Calculated properties

ωB97X-D3(BJ) run on the transition state of the gas-phase reaction MoF6 + SiH3NHSiH3 → Mo(N(SiH3)2)F5 + HF, singlet path; second reactant: a molecular model of an imide bridge; surface modeled: silicon nitride finished: unsigned imaginary frequency νi = 392 cm⁻¹, Hirshfeld fragment charge (first reactant) = -0.03 e
r²SCAN on HSE06 geometries run on rutile O2Sn (No. 136), nitrogen on the oxygen site (N_{O}), Q = +3, S = 1, ~C1 (remark: such values missed their lab check; this charge is never the stable one; not corrected for spin contamination) finished: ZFS parameter D (spin-spin only) = 32731 MHz, spin-spin ZFS parameter abs(ESS) = 554 MHz
r²SCAN+rVV10 run on free-standing (011) slab of polar orthorhombic (Pca21) HfO2 with 16 cation layers, polar axis along c, clean surfaces, labeled by the as-cut polarization (remark: not checked against measurements; the film left that phase as it relaxed, and what it became depends on the search; the phase may yet survive in DFT; a lower form may have been missed) finished: avg. cation Bader charge, cation layer no. 13 from positive polar face = 2.65 e, avg. cation Bader charge, cation layer no. 14 from positive polar face = 2.64 e, avg. cation Bader charge, cation layer no. 15 from positive polar face = 2.63 e, avg. cation Bader charge, cation layer no. 16 from positive polar face = 2.61 e
LAK on r²SCAN geometries run on InGaZnO4 quenched into the amorphous state at 270 K ps⁻¹, H atom (neighbours Ga at 1.67 Å (which has 4 O), In at 2.34 Å (5 O); nearest O at 2.46 and 2.48 Å) at interstitial H (charge -1; as H on metal; nearest metals Ga at 1.7 Å, In at 2.3 Å, Ga at 2.5 Å, Ga at 2.6 Å and Zn at 3.1 Å) (remark: such values missed their lab check, which had only other elements; a learned potential made the glass; usually not the lowest form at this charge) finished: ²H NMR quadrupolar coupling parameter C_Q = 0.062 MHz, quadrupole asymmetry parameter η = 0.20